* InGaZnO<sub>4</sub> in the amorphous state, O atom (of a hydroxyl; neighbours Zn at 1.99 Å (which has 5 O), Ga at 2.01 Å (5 O), Zn at 2.25 Å (4 O); H at 0.989 Å; 0.99 Å from the defect) at interstitial H (charge +1; as a hydroxyl; nearest metals Ga at 2.5 Å, Zn at 2.5 Å, Zn at 2.7 Å, Ga at 2.7 Å and Ga at 2.8 Å), 1 eV broadening, energy scale calibrated to ZnO's measured peak: LAK with a full core hole on r2SCAN geometries (remark: not checked against measurements; a learned potential made the glass; includes a lasting rearrangement of the glass) O K-edge σ<sub>abs</sub> at peak 1 of 2 0.91 Mb, σ<sub>abs</sub> at O K-edge peak 2 of 2 1.35 Mb
* amorphous SiO<sub>2</sub> surface with an OH density of 4.1 nm⁻², reaction O-[C3H9Si]* + Ru(acac)2(CO)2 → O-Ru(acac)(CO)2* + [C3H9Si]acac (Ru(acac)2(CO)2 = bis(acetylacetonato)dicarbonylruthenium) at a full inhibitor layer of (dimethylamino)trimethylsilane (bound by SiMe3(NMe2) + H* → SiC3H9* + C2H7N; 2.8 per nm²), less one molecule per cell,, 1.45 nm² cell: ωB97M-V//r2SCAN+rVV10 (remark: not checked against measurements; a higher saddle may lie on the way; one patch of a glass that a learned potential made; the slab has a lower form) transition-state energy referenced to the reactants at infinite separation 1.97 eV